Simulation summary

Na2LiCrF6 (space group P21/c)
functional: r2SCAN+U
shortest Cr–F distance: 1.91 angstrom
shortest Li–F distance: 2.01 angstrom
shortest Na–F distance: 2.27 angstrom

TiW (space group P2₁/m)
functional: r2SCAN
shortest Ti–W distance: 2.66 angstrom
nearest-neighbour spacing d(W–W): 2.71 angstrom

UVN₂ (space group Pnma)
functional: r2SCAN
shortest V–N distance: 2.05 angstrom
shortest U–N distance: 2.34 angstrom

Eu₃Ga₂P₄ (space group C2/c)
functional: r2SCAN
shortest Ga–P distance: 2.37 angstrom
shortest Eu–P distance: 2.90 angstrom

BaZn6Ga12 (space group R-3m)
functional: r2SCAN
nearest-neighbour spacing d(Ga–Ga): 2.51 angstrom
shortest Zn–Ga distance: 2.52 angstrom
shortest Ba–Ga distance: 3.42 angstrom

Sn₃Bi₈ (space group P1̄)
functional: r2SCAN+rVV10
shortest Sn–Bi distance: 3.10 angstrom
nearest-neighbour spacing d(Sn–Sn): 3.11 angstrom
nearest-neighbour spacing d(Bi–Bi): 3.12 angstrom

PdCuIn₄ (space group P4/mmm)
functional: r2SCAN
shortest Cu–In distance: 2.73 angstrom
shortest Pd–In distance: 2.76 angstrom

RbSnVCl6 (space group P312)
functional: r2SCAN+U+rVV10
shortest V–Cl distance: 2.40 angstrom
shortest Sn–Cl distance: 2.81 angstrom
shortest Rb–Cl distance: 3.22 angstrom